Calculated properties

m-zirconium oxide, vacancy–F defect pair (V_O–F_O), charge 0, spin 1/2, on the O site with 4 Zr at a mean 2.21 Å and the O site with 3 Zr at a mean 2.09 Å, about C1 symmetry, nucleus: Zr with 6 O at 2.06 to 2.26 Å, 3.34 Å from the atom with the most spin by DD-PBE0 on HSE06 geometries (remark: not checked against measurements) -> quadrupole interaction constant eQV_zz/h for zirconium-91 -33.4 MHz
HZO [Pc], vacancy–Al defect pair (V_O–Al_Hf), polar orthorhombic phase, Hf and Zr in alternate (001) planes, charge +2, spin 1/2, on the O site with 2 Hf and 2 Zr at a mean 2.19 Å, about C1 symmetry, nucleus: Zr with 7 O at 2.01 to 2.36 Å, 2.36 Å from the atom with the most spin by r2SCAN on HSE06 geometries -> quadrupole interaction constant eQV_zz/h for zirconium-91 -44.4 MHz, atomic spin population (Voronoi partitioning) -0.006 electrons
alpha-aluminium oxide, Zr substituting for Al (Zr_Al), charge 0, spin 1/2, about C1 symmetry, nucleus: Zr with 6 O at 1.99 to 2.19 Å, part of the defect and with the most spin by r2SCAN on HSE06 geometries (remark: not checked against measurements) -> quadrupole interaction constant eQV_zz/h for zirconium-91 -49.4 MHz
ZrSiO4 [I41/amd], vacancy of Si, charge -3, spin 1/2, about Cs symmetry, nucleus: Zr with 8 O at 1.98 to 2.41 Å, 2.15 Å from the atom with the most spin by DD-PBE0 on HSE06 geometries (remark: this charge is never the stable one) -> quadrupole interaction constant eQV_zz/h for zirconium-91 17.0 MHz, atomic spin population (Voronoi partitioning) -0.006 electrons